First-principles data

- SiH3Cl adsorbed on Ru/Si-terminated CsCl-type RuSi(110) precovered with 3.1 PF3 per nm², 0.97 nm² cell: optB88-vdW//rev-vdW-DF2 (remark: the same calculation in rev-vdW-DF2 missed its lab check on clean surfaces; it may split as it lands) adsorption energy E_ads (negative = bound) -1.19 eV